Simulation summary

Calculations on the fourth transition state in the aqueous cleavage of the Hf-N bond of Hf(OH)3-NHHf(OH)3 (a cluster model of the oxidised surface of a nitride of Hf) by H2O2 (keeping its O-O bond) (3 further explicit waters, etchant at 1 mol/L, a path on which the metal first binds the new group; at this point: Hf-N breaks) with B3LYP-D4/C-PCM yield a Hf-N distance (bond to the leaving group) of 3.450 Å and a magnitude of the imaginary frequency of 62 cm-1. With B3LYP-D4/C-PCM, we obtain for the transition state in the aqueous cleavage of the Hf-N bond of HfF3-NHHf(OH)3 (a cluster model of the oxidised surface of a nitride of Hf) by OH⁻ (3 further explicit waters, etchant at 1 mol/L, hydrolysis; at this point: Hf-N breaks) a Hf-N distance (bond to the leaving group) of 3.248 Å and a magnitude of the imaginary frequency of 119 cm-1. With B3LYP-D4/C-PCM, we obtain for the third transition state in the aqueous cleavage of the Hf-N bond of HfF3-NHHf(OH)3 (a cluster model of the oxidised surface of a nitride of Hf) by HF2⁻ (3 further explicit waters, etchant at 1 mol/L, a path on which the metal first binds the new group; at this point: Hf-N breaks) a Hf-N distance (bond to the leaving group) of 3.294 Å and a magnitude of the imaginary frequency of 78 cm-1.